Computed values

According to r2SCAN + spin-orbit coupling, ZrBe$_{2}$ (P6/mmm, hexagonal) (r2SCAN structure) (remark: the lattice has imaginary phonons at 295 K in one or more functionals) has a v$_{F}$ (Fermi-surface average) of 4.85 ×10⁵ m/s.

According to r2SCAN+rVV10, wurtzite Al0.75Sc0.25N with Ga on 8.33% of the cation sites ((0001) film at -1% biaxial strain, one quasi-random Al32Sc12Ga4N48 cell) (remark: not checked against measurements) has a piezoelectrically stiffened longitudinal sound velocity along the c axis of 9.29 km/s.